First-principles data

Task: estimate the PBEsol ΔSCF on r2SCAN+rVV10 geometries result for an Al atom (bonded to 2 C and Cl, and to N of the surface) of intact adsorbed AlMe2Cl on NH2/NH3-terminated AlN(0001) (3:1, one adsorbate on each top Al atom) (at a coverage of 1.00/nm²) (remark: its lab check passed, but had no case like this; the slab has an unscreened polarization field; the slab's own field lowers the top's lines by roughly 0.55 eV against the substrate's).
Answer: Al 2p3/2 binding energy shift relative to the substrate peak -0.30 eV

Task: estimate the r2SCAN ΔSCF on r2SCAN+rVV10 geometries result for a surface Al atom (bonded to 3 O, and to F of the adsorbate; 0.5 Å above the adsorbate-free surface's top heavy atom) beside reacted MoF6 (split into F4Mo (on Al and O) and 2 × F (on Al)) on bare α-Al2O3(0001) (coverage 0.73 per nm²) (remark: its lab check passed, but had no case like this; other products may be lower).
Answer: Al 2p3/2 binding energy shift relative to the substrate peak -0.25 eV, initial-state contribution to the Al 2p3/2 core-level shift relative to the substrate peak -0.79 eV and Al 2p3/2 core-level shift from the substrate line (final-state part only) 0.54 eV

Task: estimate the RPBE ΔSCF on r2SCAN+rVV10 geometries result for a surface Al atom (bonded to 6 Ru and 3 Al, and to O of the adsorbate; 0.1 Å above the adsorbate-free surface's top heavy atom) beside intact adsorbed SO2 on pristine RuAl (110) facet (at a coverage of 1.00/nm²) (remark: its lab check passed, but had no case like this).
Answer: Al 2p3/2 binding energy shift relative to the substrate peak 0.66 eV

Q: What does PBEsol ΔSCF on r2SCAN+rVV10 geometries give for a surface Al atom (bonded to 6 Ni and 2 Al, and to N of the adsorbate; 0.4 Å above the adsorbate-free surface's top heavy atom; one of 2 alike) beside intact adsorbed Hf(NMe2)4 on bare NiAl(110) (coverage 1.08 per nm²) (remark: its lab check passed, but had no case like this)?
A: The Al 2p3/2 binding energy shift relative to the substrate peak is 0.20 eV.

Task: estimate the PBEsol ΔSCF on r2SCAN+rVV10 geometries result for an Al atom (bonded to H and 2 C, and to O of the surface) of intact adsorbed AlHMe2 on Si(100)-(2×1), with one OH and one H on each dimer, and every OH on the same side of the row (coverage 0.85 per nm²) (remark: not checked against measurements).
Answer: core-level Al 2p3/2 binding-energy shift (relative to Al bonded to H and 2 C in gaseous AlHMe2) -2.74 eV